DFT results

NaLuO2 (space group I41/amd); PBE0@PBE; computed energy gap: 6.64 eV
chalcopyrite InLiSe2(110) surface (space group I-42d, No. 122), film 8.4 angstroms in thickness; LDA (remark: doubtful: it includes the strain energy of another functional's geometry); γ_surf: 0.51 J m-2
SnCuO2 (space group Cm), sheet, 1 layer; PBE+rVV10L; workfunction: 4.42 eV
Si2N2O (space group Cmc21), (110) surface, 4.7 Å film; RPBE; EA: 3.29 eV
monoclinic AgAl5 intermetallic (space group P2/m, No. 10), (001) slab, film 20.8 angstroms in thickness; PBE+D3(BJ) (remark: doubtful: it includes the strain energy of another functional's geometry); γ_surf: 1.26 J m-2
B20 RhSi; PBE; lattice parameter a: 4.719 Å [expt.: a = 4.675 Å (FeSi type (B20), X-ray diffraction)]
MnFeNi2 (space group Pmmm); MACE-MPA-0 (machine-learned potential) (remark: not the ground state); average volume per atom: 11.6 Å^3/atom
orthorhombic tungsten molybdenum silicide WMo2Si6(001) surface (space group C222, No. 21), film 13.2 angstroms in thickness; PBE; workfunction: 4.16 eV